Computed values

| Compound | Case | Theory | Remark | E_B(W 4f7/2) (E_F = 0, calibrated to one experimental line) [eV] | W 4f7/2 chemical shift referenced to the substrate's own W 4f7/2 line [eV] |
|---|---|---|---|---|---|
| pristine W(110) | surface W atom (bonded to H and 10 W, and to C of the adsorbate; level with the adsorbate-free surface's top heavy atom) beside intact adsorbed MeCHO, coverage 0.88 × 10¹⁴ cm⁻² | PBEsol ΔSCF on r²SCAN+rVV10 geometries | its lab check passed, but had no case like this | 31.26 | -0.13 |